DFT results

Calculations on the reaction La-O + HF → La-F + H-O of one molecule with one La-O bond in amorphous LaAlO3 (at one 2.22 Å bond picked for a low product, with the attacked La bonded to 6 O, and the leaving O to 3 La at angles of 118° and 127° to the bond, before the molecule comes) with r²SCAN+rVV10 (remark: a learned potential made the glass) yield an attacked-La Bader charge of 2.17 e and a Bader effective charge of the departing O atom of -1.34 e.